At the r2SCAN level, monoclinic CoCrB8 (P2/m) shows a volume of 7.3 Å³ per atom.
At the r2SCAN level, orthorhombic HgPd3 (Cmmm) shows a volume of 16.2 Å³ per atom.
At the r2SCAN level, rhombohedral Ru3Ge4As3 (R-3m) shows a volume of 16.3 Å³ per atom.
At the r2SCAN level, monoclinic VCu2I5 (Cm) shows a volume of 31.4 Å³ per atom.
According to r2SCAN, tetragonal SnPt6Hf (P4/mmm) has a volume of 16.2 Å³ per atom.
At the r2SCAN+U level, Mg3V2O8 (I-4) shows a volume of 11.4 Å³ per atom.
At the r2SCAN+rVV10 level, monoclinic CHS3 (P21) shows a volume of 18.6 Å³ per atom.
At the r2SCAN level, orthorhombic Re2Nb3TiB4 (Pmm2) shows a volume of 12.0 Å³ per atom.
According to r2SCAN, Al2SiS (I-42d) has a volume of 21.6 Å³ per atom.
At the r2SCAN level, trigonal HfMgAs2 (P3m1) shows a volume of 23.1 Å³ per atom.
According to r2SCAN, orthorhombic Pd6SiAs (Pmc21) has a volume of 15.1 Å³ per atom.
According to r2SCAN, monoclinic V27NbS48 (C2/m) has a volume of 17.9 Å³ per atom.
At the r2SCAN+rVV10 level, orthorhombic Al8O7Cl8 (Pmm2) shows a volume of 15.2 Å³ per atom.
At the r2SCAN+D4 level, orthorhombic germanium monosulfide (Pnma) shows a volume of 21.3 Å³ per atom.
According to r2SCAN+U+rVV10, triclinic V3MgO6 (P1) has a volume of 10.8 Å³ per atom.
At the r2SCAN level, hexagonal Mn2SbTe (P-6m2) shows a volume of 23.4 Å³ per atom.